Simulation summary

- Co (Fm-3m): DFT (PBE) computed band gap 0.0 eV [observed: band gap = 0 eV (A1, metallic, no gap)]